[rev-vdW-DF2] elementary step H₂* → 2H* on Ru(0001) with a F precoverage of 11.8 × 10¹⁴ atoms/cm², 1.02 nm² cell: H–H distance at the transition state (breaking bond) = 1.89 Å, ν‡ (magnitude of the imaginary frequency, fixed slab) = 46 cm^-1, q_ads(TS), net Bader charge = -0.10 e, ZPE correction to the forward barrier = 0.01 eV
[rev-vdW-DF2] the reaction H2* → 2 H* on Al/Co-terminated CoAl(110) precovered with 7.7 CH3 per nm², 0.91 nm² cell: H–H distance at the transition state (breaking bond) = 1.00 Å, ν‡ (magnitude of the imaginary frequency, fixed slab) = 935 cm^-1, q_ads(TS), net Bader charge = -0.42 e, ZPE correction to the forward barrier = -0.02 eV
[rev-vdW-DF2] the reaction H2* → 2 H* on Mo(110) precovered with 3.6 PF3 per nm², 1.12 nm² cell: H–H distance at the transition state (breaking bond) = 1.03 Å, ν‡ (magnitude of the imaginary frequency, fixed slab) = 611 cm^-1, q_ads(TS), net Bader charge = -0.28 e, ZPE correction to the forward barrier = -0.09 eV
[rev-vdW-DF2] reaction H2* → 2 H* on Al-terminated γ-TiAl(110) precovered with 13.9 N per nm², 1.37 nm² cell (remark: the layer has a lower arrangement that the search missed; the surface itself rearranges; counts from the reactant's rearranged layer; the top may be too high, as its layer is in a higher form than the reactant's; may include a further rebuilding of the surface; a lower path may have been missed): H–H distance at the transition state (breaking bond) = 0.97 Å, ν‡ (magnitude of the imaginary frequency, fixed slab) = 676 cm^-1, q_ads(TS), net Bader charge = -0.53 e, ZPE correction to the forward barrier = -0.07 eV